First-principles data

We ran DFT-r2SCAN on Cl substituting for Rh in an off-center position in orthorhombic RhSi in Pnma, #62 (remark: not checked against measurements; may depend on the cell's size) and found that its formation energy relative to the most stable Cl site in the extreme Rh-rich limit, where a native defect has zero formation energy is 4.53 eV, its formation energy relative to the most stable Cl site in the extreme Si-rich limit, where a native defect has zero formation energy is 0.00 eV and its relative formation energy of Cl (most stable site = 0) at chemical potentials midway between the two limits is 1.42 eV.

When Cl substituting for Si in an off-center position in tetragonal W5Si3 in I4/mcm, #140 (the 4a Si site) is calculated with RPBE (remark: not checked against measurements), the formation energy relative to the most stable Cl site in the extreme W-rich limit, where a native defect has zero formation energy is 0.40 eV, the formation energy relative to the most stable Cl site in the extreme Si-rich limit, where a native defect has zero formation energy is 1.76 eV and the relative formation energy of Cl (most stable site = 0) at chemical potentials midway between the two limits is 1.06 eV.

We ran RPBE on chlorine on the rhodium site in rhodium aluminide in Pm$\bar{3}$m (remark: not checked against measurements) and found that its formation energy relative to the most stable Cl site in the extreme Rh-rich limit, where a native defect has zero formation energy is 1.53 eV, its formation energy relative to the most stable Cl site in the extreme Al-rich limit, where a native defect has zero formation energy is 0.00 eV and its relative formation energy of Cl (most stable site = 0) at chemical potentials midway between the two limits is 0.02 eV.

When chlorine at the aluminum position in purple plague (AuAl$_2$) in Fm$\bar{3}$m is calculated with DFT-PBEsol (remark: not checked against measurements), the formation energy relative to the most stable Cl site in the extreme Au-rich limit, where a native defect has zero formation energy is 0.00 eV, the formation energy relative to the most stable Cl site in the extreme Al-rich limit, where a native defect has zero formation energy is 1.24 eV and the relative formation energy of Cl (most stable site = 0) at chemical potentials midway between the two limits is 0.00 eV.

When chlorine incorporated on the silicon sublattice (Cl_Si) in orthorhombic TiSi2 in Cmcm, #63 (the 4c Si site whose nearest neighbor is Si at 2.38 Å) is calculated with RPBE (remark: not checked against measurements), the formation energy relative to the most stable Cl site in the extreme Ti-rich limit, where a native defect has zero formation energy is 0.00 eV, the formation energy relative to the most stable Cl site in the extreme Si-rich limit, where a native defect has zero formation energy is 0.00 eV and the relative formation energy of Cl (most stable site = 0) at chemical potentials midway between the two limits is 0.00 eV.

When Cl substituting for Si in an off-center position in orthorhombic HfSi in Pnma, #62 is calculated with DFT-PBEsol (remark: not checked against measurements), the formation energy relative to the most stable Cl site in the extreme Hf-rich limit, where a native defect has zero formation energy is 0.00 eV, the formation energy relative to the most stable Cl site in the extreme Si-rich limit, where a native defect has zero formation energy is 1.46 eV and the relative formation energy of Cl (most stable site = 0) at chemical potentials midway between the two limits is 0.00 eV.

We ran DFT-r2SCAN on chlorine incorporated on the copper sublattice (Cl_Cu) in orthorhombic Cu3Al in Pmmn, #59 (the 4e Cu site, with the a axis shorter than b) (remark: not checked against measurements) and found that its formation energy relative to the most stable Cl site in the extreme Cu-rich limit, where a native defect has zero formation energy is 0.57 eV, its formation energy relative to the most stable Cl site in the extreme Al-rich limit, where a native defect has zero formation energy is 0.00 eV and its relative formation energy of Cl (most stable site = 0) at chemical potentials midway between the two limits is 0.20 eV.

We ran RPBE on an interstitial chlorine atom (Cl_i) in hexagonal Al3Y in P6_3/mmc, #194 (remark: not checked against measurements) and found that its formation energy relative to the most stable Cl site in the extreme Al-rich limit, where a native defect has zero formation energy is 0.77 eV, its formation energy relative to the most stable Cl site in the extreme Y-rich limit, where a native defect has zero formation energy is 1.59 eV and its relative formation energy of Cl (most stable site = 0) at chemical potentials midway between the two limits is 1.07 eV.

When substitutional chlorine (Cl_W) in cubic W in Im-3m, #229 is calculated with DFT-PBEsol (remark: not checked against measurements), the relative formation energy of Cl (most stable site = 0) is 0.00 eV.

We ran RPBE on Cl substituting for Ni in an off-center position in orthorhombic Ni5Al3 in Cmmm, #65 (the 4h Ni site, with the a axis shorter than b) (remark: not checked against measurements) and found that its formation energy relative to the most stable Cl site in the extreme Ni-rich limit, where a native defect has zero formation energy is 0.67 eV, its formation energy relative to the most stable Cl site in the extreme Al-rich limit, where a native defect has zero formation energy is 0.14 eV and its relative formation energy of Cl (most stable site = 0) at chemical potentials midway between the two limits is 0.24 eV.

When Cl substituting for Mo in an off-center position in tetragonal MoSi2 in I4/mmm, #139 is calculated with DFT-r2SCAN (remark: not checked against measurements), the formation energy relative to the most stable Cl site in the extreme Mo-rich limit, where a native defect has zero formation energy is 6.27 eV, the formation energy relative to the most stable Cl site in the extreme Si-rich limit, where a native defect has zero formation energy is 0.00 eV and the relative formation energy of Cl (most stable site = 0) at chemical potentials midway between the two limits is 1.85 eV.

We ran DFT-r2SCAN on an interstitial chlorine atom (Cl_i) in orthorhombic CaSi in Cmcm, #63 (remark: not checked against measurements) and found that its formation energy relative to the most stable Cl site in the extreme Ca-rich limit, where a native defect has zero formation energy is 2.53 eV, its formation energy relative to the most stable Cl site in the extreme Si-rich limit, where a native defect has zero formation energy is 0.72 eV and its relative formation energy of Cl (most stable site = 0) at chemical potentials midway between the two limits is 1.24 eV.